DFT results

[r²SCAN] In-Ga-Zn oxide (amorphous, 1:1:4 metal atomic ratio), O atom (bonded to 1 Ga and 3 Zn; 2.85 Å from the defect) at an O vacancy with one H 3.4 Å away (charge -1; as H on metal; the missing O was bonded to 1 Ga and 2 Zn; the metals nearest to the vacant site are Zn at 1.6 Å, Zn at 1.7 Å, Zn at 2.1 Å, Zn at 2.2 Å and Zn at 3.3 Å) (remark: such values missed their lab check; a learned potential made the glass; it may ionize in a larger cell; metals trap two of the electrons, and in HSE06 such forms are almost never as stable as charge +1; includes a lasting rearrangement of the glass): ¹⁷O quadrupole coupling C_Q (eQV_zz/h) = 2.39 MHz, quadrupole asymmetry parameter η = 0.67